Computed values

Bi4MgSr2Zn (I-4m2)
functional: HISS
remark: doubtful: the k-points may have missed a band edge, or a crossing of bands
theoretical band gap: 0.16 eV

Pd2SSe2Te (P2_1)
functional: DFT-HSE06
theoretical band gap: 0.00 eV